Simulation summary

According to HSE06, Os on Al's site in wurtzite AlN in P63mc (charge -1, spin 1, about C3v symmetry, nucleus: Os with 4 N at 2.11 to 2.17 Å, part of the defect and with the most spin) (remark: transition-metal guests' couplings missed their lab check; the orbital term is left out, and may be large; the isotropic part lacks core polarization; in a test radical the isotropic part was over 25% off the all-electron value) has an axial ¹⁸⁹Os hyperfine coupling b (A∥ = a + 2b) of -79.5 MHz.